Calculated properties

Q: What does DFT-PBEsol give for Si diffusion along the Σ9 (221)[1-10] symmetric tilt grain boundary in fcc Rh (remark: the same calculation in r2SCAN missed its lab check)?
A: The Q ∥ [1$\bar{1}$0] (incl. any defect formation) is 1.02 eV, the Q ∥ [11$\bar{4}$] (incl. any defect formation) is 2.92 eV, the minimum activation energy over directions, referenced to bulk diffusion is -2.22 eV and the E$_a$,gb(min) − E$_a$,bulk + ΔE$_{seg}$ is -2.78 eV.

Task: estimate the DFT-r2SCAN result for Co diffusion along the (21-31) twin boundary in hcp Ru (remark: this method missed its lab check).
Answer: Q ∥ [$\bar{1}$2$\bar{1}$$\bar{3}$] (incl. any defect formation) 2.28 eV, activation energy including any defect formation (in the plane, perpendicular to [-12-1-3]) 2.87 eV, minimum activation energy over directions, referenced to bulk diffusion -2.52 eV and E$_a$,gb(min) − E$_a$,bulk + ΔE$_{seg}$ -3.02 eV

Q: What does RPBE give for F transport along the Σ9 (114) symmetric [1$\bar{1}$0]-tilt grain boundary in face-centered cubic Ir (remark: the same calculation in r2SCAN missed its lab check)?
A: The Q ∥ [1$\bar{1}$0] (incl. any defect formation) is 0.96 eV, the Q ∥ [22$\bar{1}$] (incl. any defect formation) is 3.31 eV, the minimum activation energy over directions, referenced to bulk diffusion is -1.84 eV and the E$_a$,gb(min) − E$_a$,bulk + ΔE$_{seg}$ is -3.39 eV.

Q: What does DFT-PBEsol give for W self-diffusion along the Σ5 (001) twist grain boundary in bcc W (remark: the same calculation in r2SCAN missed its lab check)?
A: The Q ∥ [310] (incl. any defect formation) is 2.36 eV, the Q ∥ [$\bar{1}$30] (incl. any defect formation) is 2.36 eV and the minimum activation energy over directions, referenced to bulk diffusion is -2.79 eV.

Q: What does DFT-PBEsol give for diffusion of germanium in bulk copper (remark: the same calculation in r2SCAN missed its lab check)?
A: The activation enthalpy of diffusion, including any defect formation enthalpy is 1.87 eV.